We ran r2SCAN+rVV10 on rock-salt MgO with 1 Al for Mg and 1 N for O in 16 formula units (lowest arrangement found, stress-free, space group I4mm) (remark: not checked against measurements) and found that its average Mg bond length is 2.096 angstrom, its minimum bond length around Mg is 2.068 angstrom, its effective number of neighbours coordinating magnesium is 6, its largest deviation of Mg from its ideal lattice site is 0.09 angstrom, its average Al bond length is 1.997 angstrom and its minimum bond length around Al is 1.903 angstrom.